When the step Rh(acac)(CO)2* → Rh(CO)2* + acac* on an Rh(111) slab carrying 5.1 preadsorbed C2H5 per nm² (1.57 nm² cell, acac: acetylacetonate) is calculated with harmonic transition-state theory on RPBE//rev-vdW-DF2 (remark: the barrier may be too high, as the path starts above the reactants' lowest state; a lower path may have been missed; may be too fast, as any rise to the separated fragments isn't counted), the log10 of the reactive sticking coefficient at 300 °C, neglecting site blocking by the layer is -49.1.